{"formula": "hcp Ru symmetric tilt grain boundary with boundary plane (303̄1) and tilt axis [12̄10]", "case": "pulled along its normal at 0 K with the lateral lattice held, 60-site bicrystal 2.7 Å across at its narrowest with boundaries 12 Å apart, 450 eV cutoff, strain counted from the clean bicrystal's length", "xc": "r²SCAN", "remark": "a lower structure of the boundary may exist; the cell's two boundaries interact; not fully relaxed", "largest inscribed sphere radius at 15% strain, with atoms treated as points [angstrom]": 3.0, "largest lateral relative displacement of neighbouring atom pairs at 15% strain [angstrom]": 1.6}
{"formula": "Σ9 (221)[11̄0] symmetric tilt GB in fcc Al with substitutional Bi", "case": "one Bi atom per 0.48 nm² of boundary, pulled along its normal at 0 K with the lateral lattice held, 80-site bicrystal 5.6 Å across at its narrowest with boundaries 14 Å apart, strain counted from the clean bicrystal's length", "xc": "r²SCAN", "remark": "not fully relaxed", "largest inscribed sphere radius at 27% strain, with atoms treated as points [angstrom]": 3.9, "largest lateral relative displacement of neighbouring atom pairs at 27% strain [angstrom]": 4.2}
{"formula": "the Σ3 (111)[1-10] symmetric tilt grain boundary in CsCl-type RuAl", "case": "pulled along its normal at 0 K with the lateral lattice held, 28-site bicrystal 4.2 Å across at its narrowest with boundaries 12 Å apart, 450 eV cutoff, strain counted from the clean bicrystal's length", "xc": "r²SCAN", "remark": "not fully relaxed", "largest inscribed sphere radius at 18% strain, with atoms treated as points [angstrom]": 3.0, "largest lateral relative displacement of neighbouring atom pairs at 18% strain [angstrom]": 0.2}